With harmonic transition-state theory on optB88-vdW//rev-vdW-DF2, we obtain for the reaction AlH2(Cp)* → AlH(Cp)* + H* on Al/Rh-terminated RhAl(110) (remark: the same calculation in rev-vdW-DF2 missed its lab check on barriers) a log10 of the forward rate constant in s⁻¹ (200 °C) of 12.6, a log10 of the forward rate constant in s⁻¹ (300 °C) of 12.7, a log10 of the forward rate constant in s⁻¹ (400 °C) of 12.8, a log10 of the backward rate constant in s⁻¹ (300 °C, per site at unit coverages) of 12.6 and a log10 of the reaction probability per collision from the gas (300 °C) of 0.0.
With r²SCAN+rVV10, we obtain for Ti(NMe2)4 adsorbed on Ir(111), with a quarter layer of O in fcc hollows (2×2) (coverage 0.98 per nm², intact) (remark: not checked against measurements; partly dissociated, with a bond stretched by over 18%) an adsorption energy (negative if bound) of -3.12 eV.
Calculations on the gas-phase dissociative electron attachment e⁻ + ZnMe(SMe) → ZnMe⁻ + SMe with ωB97M-V//ωB97X-D3(BJ) (remark: not checked against measurements) yield a thermochemical threshold energy at 0 K of 2.58 eV.
With RPBE//r²SCAN+rVV10, we obtain for the reaction O(surface) + Br2(g) → 2 Br(surface) + 1/2 O2(g) on initially clean amorphous HfO2 with 2.5 O atoms per nm² each replaced by 2 Br (1.20 nm² surface cell) (remark: not checked against measurements; a rebuilt layer, which a real surface needn't reach; one patch of a glass that a learned potential made) a mean reaction energy (from zero up to this coverage) of 0.49 eV.
Calculations on the aqueous cleavage of the Si-O bond of Si(CH3)3-OSi(OH)3 (a cluster model of a silylated oxide or low-k film) by H3PO4 with H3O⁺ (3 extra explicit H2O, [preassociated etchant] = 1 M, direct route, no adduct) with LC-ωPBE-D3(BJ)/SMD//B3LYP-D4 (remark: this method missed its lab check) yield a Gibbs energy barrier at 25 °C (largest rise from the reactants or any minimum reached first) of 96.3 kJ/mol and a log10 of the Eyring rate per bond in s⁻¹ (25 °C, 1 mol/L of preassociated etchant) of -4.1.
With HSE, we obtain for interstitial Ru in GeAsSe (Pnna) (remark: a lower state may be missing; a charge may not be stable; this method missed its lab check on levels) a zero phonon line (electron capture at charge +1) of 1.42 eV, a relaxation energy (electron capture at charge +1) of 0.35 eV, a mean phonon energy (electron capture at charge +1) of 15 meV, a classical barrier to nonradiative capture (electron capture at charge +1) of 0.84 eV, an emission peak if radiative (electron capture at charge +1) of 1.08 eV and an emission width at 300 K (electron capture at charge +1) of 0.32 eV.
With r²SCAN, we obtain for an O atom (bonded to 2 In, 1 Ga and 1 Zn; to 3 In and 1 Ga without the defect; 2.75 Å from the defect) at interstitial H (charge -1; as a hydroxyl; nearest metals Zn at 2.4 Å, Ga at 2.5 Å, In at 2.7 Å, In at 2.7 Å and In at 2.7 Å) in amorphous In-Ga-Zn oxide (In:Ga:Zn = 2:1:3) (remark: such values missed their lab check; a learned potential made the glass; metals trap two of the electrons, and in HSE06 such forms are almost never as stable as charge +1; includes a lasting rearrangement of the glass) a quadrupole coupling C_Q of ¹⁷O of 4.08 MHz and a field-gradient asymmetry η of 0.15.
With ωB97M-V/SMD//B3LYP-D4, we obtain for the Si–O bond-breaking reaction in the etching of SiO2 by aqueous HF2⁻ with NH4⁺, modeled by the Si(OSiH3)(OH)2-OSiH3 cluster (3 additional explicit water molecules, 1 M preassociated etchant, associative pathway) (remark: this method missed its lab check; the change with temperature is unreliable) a Gibbs energy barrier at 80 °C (largest rise from the reactants or any minimum reached first) of 66.9 kJ/mol and a log10 of the Eyring rate per bond in s⁻¹ (80 °C, 1 mol/L of preassociated etchant) of 3.0.